We ran PET-MAD-S 1.6 (machine-learned potential) on orthorhombic ordered Si₀.₅Ge₀.₅ in No. 51 and found that its bulk modulus is 78 GPa.
When monoclinic ordered AlP₀.₂₅As₀.₇₅ in No. 6 is calculated with PET-OMAD-S (machine-learned potential), the bulk modulus is 71 GPa.
When rhombohedral ordered PbS₀.₅Se₀.₅ in No. 166 (same cell size and shape as Sn₂SSe) is calculated with PET-MAD-S 1.6 (machine-learned potential), the bulk modulus is 71 GPa.
When S in P3121 is calculated with PBE (remark: doubtful: it relaxed to a cell whose proportions differ from the given one's by over 8%), the bulk modulus is 7 GPa. In the lab, S (orthorhombic, Fddd) shows a bulk modulus of 7.7 GPa.